Computed values

## YSc2AlN4 (Cmmm), +3.6% biaxial strain in the (010) plane
PBEsol results
energy relative to the unstrained cell: 28.07 meV/atom
mean in-plane stress, positive in tension: 10.12 GPa

## rhombohedral Mg2Pb2S5Sn (R3m, No. 160), +2.4% uniaxial deformation along [0001], cell otherwise fixed
PBEsol results
energy relative to the unstrained cell: 4.201 meV/atom
uniaxial stress, positive in tension: 2.523 GPa

## rhombohedral BaK2Mo2O8 (R-3m, No. 166), uniaxially strained by +2% along [1-100]
MACE-MPA-0+D3(BJ) (machine-learned potential) results
energy relative to the unstrained cell: 0.662 meV/atom
uniaxial stress, positive in tension: 0.593 GPa

## wurtzite GaAs (P63mc), +3% biaxial strain in the (11-20) plane
PBEsol results
energy relative to the unstrained cell: 18.23 meV/atom
mean in-plane stress, positive in tension: 4.061 GPa

## rocksalt lead selenide, applied [110]–[001] shear of +3%
GFN1-xTB (tight binding) results
energy relative to the unstrained cell: 1.260 meV/atom
shear stress: 0.475 GPa

## ringwoodite (magnesium orthosilicate), uniaxially strained by -3% along [111]
GAM results
energy relative to the unstrained cell: 9.162 meV/atom
uniaxial stress, positive in tension: -9.626 GPa

## monoclinic Pb3S2Se4Sn3 (C2, No. 5), under biaxial strain of +1% in the (010) plane
PET-OMat-S (machine-learned potential) results
energy relative to the unstrained cell: 1.368 meV/atom
mean in-plane stress, positive in tension: 0.780 GPa

## cubic Ge3Ni4Sn5 (P-43m, No. 215), uniaxially strained by +0.8% along [001]
LDA results
energy relative to the unstrained cell: 0.445 meV/atom
uniaxial stress, positive in tension: 1.061 GPa